{"compound": "hydroxylated α-Al2O3(0001), with 15.3 bridging OH per nm²", "system": "Zr atom (in Cl2Zr; bonded to 2 Cl, and to 3 O of the surface) of the adsorbed product of the step O-H* + O-ZrCl3* → (O)2ZrCl2* + HCl (earlier: ZrCl4 binds at O-H and loses Cl as HCl), coverage 0.73 per nm²", "method": "r2SCAN+rVV10", "remark": "the product may have lower forms", "shortest Zr-Cl bond distance [Å]": 2.48, "largest bonded Zr–Cl distance [Å]": 2.50, "min. Zr-O bond length (to surface) [Å]": 1.91, "Zr-O bond length to surface (max) [Å]": 2.23, "height z (z = 0 at the top heavy atom of the adsorbate-free surface) [Å]": 1.1}